DFT results

r2SCAN+rVV10 predicts that W in place of Si at the coincidence-lattice heterointerface of C54 TiSi2(001) and a graphene bilayer (substituting for Si 3.7 Å from the interface plane, one solute atom per 0.59 nm², matched at 1:4 surface cells, rotated by 0.1°, graphene strained by -2.8% and -3.4%, with a the shortest axis and c the longest) (remark: not checked against measurements; an idealized interface, with no sites tried inside the graphene) has an energy change on moving the solute from a substitutional site in bulk TiSi2 to the segregation site of -0.75 eV.
DFT (r2SCAN) predicts that Mn replacing Si at the (131) twin boundary in C54-phase TiSi2 (substituted atom: Si, distance to boundary plane: 1.8 Å, area per solute: 0.73 nm², axis convention: a < b < c) (remark: not checked against measurements) has an energy change on moving the solute from a substitutional site in bulk TiSi2 to the segregation site of -0.38 eV.